Calculated properties

Cr3LaO6 in Pnma, orthorhombic, temperature: 600 by Boltzmann equation in r2SCAN+U (remark: without scattering by spins) => mean lattice thermal conductivity in r2SCAN+U at 600 K 3.80 W/(m K), lattice thermal conductivity in its worst direction at 600 K by the Boltzmann equation in r2SCAN+U 2.96 W/(m K), ratio of the best direction's lattice thermal conductivity to the worst's at 600 K by the Boltzmann equation in r2SCAN+U 1.73